First-principles data

Calculations on an AlInN2 (010) [wurtzite (10-10)]/hexagonal GaN (10-10) heterostructure with r2SCAN+rVV10 with HSE06 band edges yield an Ev(AlInN2) - Ev(GaN) of 0.01 eV and an Ec(AlInN2) - Ec(GaN) of -0.67 eV.
With r2SCAN+rVV10 with HSE06 band edges, we obtain for Imm2 Cu2SnTe3(010) on Ia-3 Dy2O3(110) (remark: this method failed a lab check: a barrier's change between two metals on one substrate; 4f levels left out) an n-type Schottky barrier height of 2.86 eV and a p-type Schottky barrier height of 2.63 eV.
Calculations on Pa (101) on Bi2Ti4O11 (100) with r2SCAN+rVV10 with HSE06 band edges (remark: this method failed a lab check: a barrier's change between two metals on one substrate) yield an n-type Schottky barrier height of 0.51 eV and a p-type Schottky barrier height of 3.05 eV.
Calculations on Ta0.8Mg0.2O1.6N0.4 in contact with GaN with dielectric-dependent PBE0 (remark: a learned potential made the glass) yield a calculated electronic band gap of the insulating layer of 4.448 eV.
With r2SCAN+rVV10 with HSE06 band edges, we obtain for a BiO2 (100)/MoO3 (100) heterostructure an Ev(BiO2) - Ev(MoO3) of 2.18 eV and an Ec(BiO2) - Ec(MoO3) of 1.29 eV.
Calculations on SiSnO4 in contact with Ga2AsSb with dielectric-dependent PBE0 (remark: a learned potential made the glass; this method failed its lab check) yield a calculated electronic band gap of the insulating layer of 5.559 eV.
Calculations on a Pd3Te2 (010)/NaTmS2 (10-14) junction with r2SCAN+rVV10 (remark: this method failed a lab check: work of separation) yield an ideal work of separation (W_sep) of 1.13 J m-2.
With r2SCAN+rVV10 with HSE06 band edges, we obtain for a rhombohedral MoS2 (0001)/Cu2ZnSiTe4 (110) heterostructure an Ev(MoS2) - Ev(Cu2ZnSiTe4) of -0.67 eV and an Ec(MoS2) - Ec(Cu2ZnSiTe4) of -0.14 eV.
Calculations on Pt3Sn(111) on CdF2(110) (fluorite structure) with r2SCAN+rVV10 (remark: this method failed a lab check: a work of adhesion's change between two substrates) yield a separation work of 1.04 J m-2, an adhesion energy Wad (capped at twice the metal's surface energy) of 1.04 J m-2 and a contact angle θ of 113 deg.
Calculations on a NiO (100)/PbSe (100) junction with r2SCAN+rVV10 yield an ideal work of separation (W_sep) of 0.90 J m-2, a smallest cross-interface atomic separation of 2.74 angstrom and a dipole-induced potential shift at the interface of 0.58 eV.
With r2SCAN+rVV10, we obtain for an YNi2 (100)/MgAu (100) junction an ideal work of separation (W_sep) of 3.02 J m-2, a smallest cross-interface atomic separation of 2.57 angstrom and a contact potential difference V_CPD of -1.98 eV.
With r2SCAN with hybrid band edges, we obtain for Hf0.8P0.2O1.8N0.2 in contact with 1L-MoS2 (remark: a learned potential made the glass; this method failed its lab check) a conduction band offset (Hf0.8P0.2O1.8N0.2 minus MoS2) of 2.247 eV and a valence band offset (barrier for holes from MoS2 into Hf0.8P0.2O1.8N0.2) of 1.617 eV.